Computed values

HfO2 (Pca21), C on O's site next to C on O's site, charge -1, spin 1/2, on the O site with 4 Hf at a mean 2.18 Å and the O site with 4 Hf at a mean 2.18 Å, about C1 symmetry, nucleus: Hf with 6 O at 2.05 to 2.27 Å and 1 C at 2.33 Å, 3.56 Å from the atom with the most spin
functional: DFT-HSE06
remark: the electron may be partly the host's own
spin density integrated over the atom's Voronoi cell: 0.053 electrons
N_s↑ − N_s↓ in the atom's PAW sphere: 0.002 electrons
spin-up minus spin-down p occupation in the atom's PAW sphere: 0.002 electrons
d-orbital spin population in the atom's PAW sphere: 0.041 electrons